Crystal & Space group & Case & Method & Result \\
\hline
Mo$_2$WO$_9$ & P$\bar{3}$m1, no. 164 & at 5 GPa & HSE06 & calculated energy gap 1.1 eV \\
AlB$_4$N$_3$As$_2$ & Cm, no. 8 & at 1 GPa & r²SCAN+D3(BJ) & cell parameter a 7.965 Å; lattice constant b 6.789 Å; lattice parameter c 5.014 Å; density ρ 3.376 g/cc; mean NN distance 1.587 Å; distance from boron to the closest atom in its first coordination shell 1.413 Å \\